gaseous WBr5 (name: tungsten pentabromide) was studied in ωB97M-V without VV10//ωB97X-D3(BJ), where its dipole moment μ equals 1.09 D.
gaseous Fe(thd)2 (thd: 2,2,6,6-tetramethyl-3,5-heptanedionato) was studied in PBE0-D3(BJ), where its molecular dipole moment equals 0.00 D, its E_HOMO equals -5.44 eV, its calculated HOMO/LUMO gap, ΔEH-L equals 4.30 eV, its E_ZPE equals 1483.1 kJ/mol, its standard molar entropy S°_m(298 K) equals 832 J/(mol K) and its harmonic IR peak position of the most intense band equals 1566 cm⁻¹.
gaseous InH(OMe)2 (name: hydridodimethoxoindium) was studied in ωB97M-V without VV10//ωB97X-D3(BJ), where its dipole moment μ equals 1.90 D.
Within scalar-relativistic r2SCAN, the In + Cs system (two neutral atoms in free space) (sign convention: + for a positive Cs end, state: lowest found) is found to have a dipole moment with the atoms 1.4 Å apart of 6.08 D, a dipole moment with the atoms 1.5 Å apart of 6.43 D, a dipole moment with the atoms 1.6 Å apart of 6.68 D, a dipole moment with the atoms 1.8 Å apart of 6.94 D, a dipole moment with the atoms 2 Å apart of 7.03 D and a dipole moment with the atoms 2.2 Å apart of 7.10 D.